* Ta in Im-3m, no. 229, stretched along [111] with all other stress components relaxed to a constant 8 GPa hydrostatic pressure, stress and strain in excess of their hydrostatic values: r²SCAN distance between the Ta-Ta neighbours that the load stretches most (at 10% tensile strain) 3.108 Å, distance between the Ta-Ta neighbours that the load stretches most (at 12.5% tensile strain) 3.178 Å, distance between the Ta-Ta neighbours that the load stretches most (at 15% tensile strain) 3.249 Å, distance between the Ta-Ta neighbours that the load stretches most (at 17.5% tensile strain) 3.320 Å, distance between the Ta-Ta neighbours that the load stretches most (at 20% tensile strain) 3.390 Å